Task: estimate the r2SCAN+rVV10 result for the (110) facet of La4SSe3 in Cmmm, #65 (terminated by half a plane of La over SeS).
Answer: vacuum work function 3.05 eV

Q: What does DFT-r2SCAN give for the (110) facet of B2Mo3 in P4/mbm, #127 (terminated by B over Mo2B2)?
A: The vacuum work function is 4.98 eV.

Task: estimate the DFT-r2SCAN result for the (101) surface of Mg3HfRh4 in P4/mmm (ending in half a plane of Rh over 2 Mg).
Answer: vacuum work function 4.12 eV

Q: What does DFT-r2SCAN give for the (100) facet of BHfRh3 in Pm-3m, #221 (terminated by Rh2B over HfRh)?
A: The vacuum work function is 5.45 eV.